{"compound": "Fd-3m MgCu2(100) on P42/nmc ZrO2(001)", "method": "r2SCAN+rVV10", "shortest interfacial contact distance [Å]": 1.99, "interface dipole potential [eV]": -0.362}
{"compound": "Pna21 ZnGeN2(010) on R-3m Bi2Te3(0001)", "method": "r2SCAN+rVV10 with HSE06 band edges", "valence band discontinuity ΔEv (positive if higher in ZnGeN2) [eV]": -0.832, "conduction band discontinuity ΔEc (positive if higher in ZnGeN2) [eV]": 2.17}
{"compound": "Zr contact on BeTe (110)", "method": "r²SCAN", "interfacial energy γ [J/m²]": -0.161}
{"compound": "NaErS2 (0001) covered by ZrSiO4 (100)", "method": "r2SCAN+rVV10 with HSE06 band edges", "remark": "4f levels left out", "valence band discontinuity ΔEv (positive if higher in ZrSiO4) [eV]": -4.81, "conduction band discontinuity ΔEc (positive if higher in ZrSiO4) [eV]": -1.46}
{"compound": "CuGaS2 (101) covered by Pr2O2S (01-11)", "method": "r2SCAN+rVV10 with HSE06 band edges", "remark": "4f levels left out", "valence band discontinuity ΔEv (positive if higher in Pr2O2S) [eV]": -0.769, "conduction band discontinuity ΔEc (positive if higher in Pr2O2S) [eV]": 0.923}
{"compound": "Im-3 IrAs3(110) on Fm-3m NaH(100)", "method": "r2SCAN+rVV10 with HSE06 band edges", "valence band discontinuity ΔEv (positive if higher in IrAs3) [eV]": 2.64, "conduction band discontinuity ΔEc (positive if higher in IrAs3) [eV]": -1.53}
{"compound": "Fm-3m Ag(100) on Pnma ThS2(100)", "method": "r2SCAN+rVV10", "remark": "this method failed a lab check: work of separation", "W_sep [J/m²]": 0.849}
{"compound": "InF3 (01-12) on top of Mg3P2O8 (011)", "method": "r2SCAN+rVV10", "W_sep [J/m²]": 1.00, "shortest interfacial contact distance [Å]": 1.92, "interface dipole potential [eV]": -1.22}
{"compound": "CuInS2 (110) covered by RbSmS2 (10-11)", "method": "r2SCAN+rVV10 with HSE06 band edges", "remark": "4f levels left out", "valence band discontinuity ΔEv (positive if higher in RbSmS2) [eV]": -0.657, "conduction band discontinuity ΔEc (positive if higher in RbSmS2) [eV]": 1.24}
{"compound": "junction between Si1−xGex (x = 0.59375) and Si1−xGex (x = 0.21875), pseudomorphic on Si0.5Ge0.5(001)", "method": "HSE06+SOC", "conduction band discontinuity ΔEc (positive if higher in Si0.78125Ge0.21875) [eV]": -0.345, "valence band discontinuity ΔEv (positive if higher in Si0.40625Ge0.59375) [eV]": 0.260, "computed Eg(Si0.40625Ge0.59375) [eV]": 0.955, "computed Eg(Si0.78125Ge0.21875) [eV]": 0.870}
{"compound": "ZnCO3 (10-14) on top of K2PtCl4 (001)", "method": "r2SCAN+rVV10", "W_sep [J/m²]": 0.166, "shortest interfacial contact distance [Å]": 2.83, "interface dipole potential [eV]": 0.355}
{"compound": "CaTiO3 (010) on top of SmSF (001)", "method": "r2SCAN+rVV10", "W_sep [J/m²]": 1.15, "shortest interfacial contact distance [Å]": 2.31, "interface dipole potential [eV]": -3.11}
{"compound": "P-31m Ta2N(0001) on P-3m1 Rb2PtC2(11-20)", "method": "r2SCAN+rVV10", "remark": "this method failed a lab check: work of separation", "W_sep [J/m²]": 1.73}
{"compound": "TiSi2 (010) (Cmcm) on top of HfSi2 (001), fit 4", "method": "r2SCAN+rVV10", "W_sep [J/m²]": 2.89, "shortest interfacial contact distance [Å]": 2.46, "contact potential difference [eV]": -0.779}
{"compound": "Ta3Al2C (110) on top of RbLuS2 (0001)", "method": "r2SCAN+rVV10", "remark": "this method failed a lab check: work of separation", "W_sep [J/m²]": 0.415}
{"compound": "CaI2/SiH vdW heterojunction", "method": "r2SCAN+rVV10 with HSE06 band edges", "remark": "this method failed a lab check: barrier for holes", "valence band discontinuity ΔEv (positive if higher in SiH) [eV]": 1.52}